## TiPdZn2 (F-43m), Ag substituting for Pd, 1 in 8
DFT-PBEsol results
average DOS within approximately ±0.4 eV of the Fermi level: 0.429 states/eV per atom

## SSe3TaW (#187), Nb_Ta, 1 of 6 replaced
optB88-vdW results
average DOS within approximately ±0.4 eV of the Fermi level: 0.413 states/eV per atom

## Nb4PdTa5 (#123)
rMS-RPBEl results
average DOS within approximately ±0.4 eV of the Fermi level: 1.114 states/eV per atom

## Ir3InAl2 (P4/mmm), neutral Ir-on-Al antisite, 24-atom cell
DFT-HSE06 results
average DOS within approximately ±0.4 eV of the Fermi level: 0.253 states/eV per atom

## CuGaNiSr (#160)
r²SCAN+rVV10 results
average DOS within approximately ±0.4 eV of the Fermi level: 0.506 states/eV per atom

## TiFeCoGa (F-43m), neutral Fe-on-Co antisite, 32-atom cell
DFT-r2SCAN results
average DOS within approximately ±0.4 eV of the Fermi level: 0.388 states/eV per atom

## La2Ir4GaAs3 (P-4m2), neutral As vacancy (5-fold site), 30-atom cell
r²SCAN+SOC results
average DOS within approximately ±0.4 eV of the Fermi level: 0.473 states/eV per atom

## C5TaWZr3 (#8), neutral Va_Zr (site 2 of 3), 30-atom simulation cell
DFT-HSE06 results
average DOS within approximately ±0.4 eV of the Fermi level: 0.225 states/eV per atom

## Nb5PdSe8 (#6), middle one of the dopant pairs
HISS results
average DOS within approximately ±0.4 eV of the Fermi level: 0.262 states/eV per atom

## CuLaPdSb2 (#129), neutral B_i, 40-atom simulation cell
vdW-DF3-opt2 results
average DOS within approximately ±0.4 eV of the Fermi level: 0.354 states/eV per atom

## Lu5Tl3 (#193)
WC results
average DOS within approximately ±0.4 eV of the Fermi level: 0.994 states/eV per atom

## ZrCuAl2 (C2/m)
DFT-HSE06 results
average DOS within approximately ±0.4 eV of the Fermi level: 0.232 states/eV per atom

## Fe3Ni4Pt (#166)
DFT-r2SCAN results
average DOS within approximately ±0.4 eV of the Fermi level: 0.774 states/eV per atom
degree of spin polarisation around EF: -66.42 %
largest on-site spin moment: 3.059 μB

## AgPt5 (#123)
MS0 results
average DOS within approximately ±0.4 eV of the Fermi level: 1.198 states/eV per atom

## hexagonal Pd2Ge (P-62m)
MS-B86bl results
average DOS within approximately ±0.4 eV of the Fermi level: 0.243 states/eV per atom

## GeNiSr2 (#160), Zn_Ge, 1 of 7 replaced
DFT (LDA) results
average DOS within approximately ±0.4 eV of the Fermi level: 0.834 states/eV per atom

## fluorite-type PtAl2 (Fm-3m), Ag substituting for Pt, 1 in 8
DFT-PBEsol results
average DOS within approximately ±0.4 eV of the Fermi level: 0.381 states/eV per atom

## Hf2RhTi3 (#166)
DFT-PBEsol results
average DOS within approximately ±0.4 eV of the Fermi level: 1.216 states/eV per atom

## CNb2P MAX phase, neutral Va_Nb, 32-atom simulation cell
DFT-PBEsol results
average DOS within approximately ±0.4 eV of the Fermi level: 0.281 states/eV per atom

## Cu2In (Cmcm), neutral Cu vacancy, 36-atom cell
HSE12 results
average DOS within approximately ±0.4 eV of the Fermi level: 0.211 states/eV per atom

## CoGeMn2 (#216), Ta_Co, 1 of 8 replaced
DFT-PBEsol results
remark: doubtful
average DOS within approximately ±0.4 eV of the Fermi level: 0.813 states/eV per atom
degree of spin polarisation around EF: 45.13 %
total spin moment per cell: 20.18 μB
largest on-site spin moment: 2.650 μB

## HfMoSi2Zr (#65)
HISS results
average DOS within approximately ±0.4 eV of the Fermi level: 0.247 states/eV per atom
mixing energy relative to Hf2MoSi2 and Zr2MoSi2 in the P4/mbm structure: -0.465 meV per atom

## IrLa2Ni4Sb3 (#115)
DFT-r2SCAN results
average DOS within approximately ±0.4 eV of the Fermi level: 0.873 states/eV per atom

## Al3LaPt4 (#166)
r²SCAN+SOC results
average DOS within approximately ±0.4 eV of the Fermi level: 0.279 states/eV per atom